Computed values

- InScAl2O6 (space group I-42m, No. 121), on the lattice of YScAl2O6: DFT-HSE06 computed E_g^dir 3.045 eV
- HfNb3C4 (space group Pmmn, No. 59): DFT-PBEsol volume per atom 11.3 Å3/atom
- Hg3PO4I (space group P213, No. 198): SevenNet-0+D3(BJ) (machine-learned potential) c11 41.54 GPa, c12 48.99 GPa, c44 5.14 GPa
- SnGeSSe (space group R3m): DFT-PBE computed band gap 0.33 eV
- GeSi3O8 (space group C2/m, No. 12), +2% biaxial strain in the (100) plane: DFT-PBEsol volume per atom 8.4 Å3/atom
- ZrV2IrSi4 (space group Pm, No. 6): DFT-PBEsol V-site bond distance averaged over the first neighbor shell 2.805 Å
- TiWAl10 (space group P312, No. 149): rSCAN (remark: doubtful) density of states within about 0.4 eV of the Fermi energy 0.360 states/eV per atom, spin polarization near the Fermi level -26.39 %
- tetragonal rutile tin(IV) oxide, +1.6% uniaxial strain along [001]: rigid-ion Morse (force field) lowest optical-branch frequency at the BZ center (negative for an imaginary mode) 171.0 cm⁻¹
- BSb (space group P-6m2): DFT (LDA) (remark: doubtful: the gap is so narrow that the bands may be crossed or inverted) computed E_g^dir 0.199 eV
- ZnCdGaAl3O8 (space group R3m, No. 160): DFT-r2SCAN formation enthalpy -2.56 eV/atom
- MgLa2Ni2 (space group P4/mbm, No. 127): PET-OMAD-S (machine-learned potential) volume per atom 21.6 Å3/atom
- ScAlGa2N4 (space group Pm), +1.8% shear strain between [001] and [100]: DFT-PBEsol effective mass of electrons 0.26 mₑ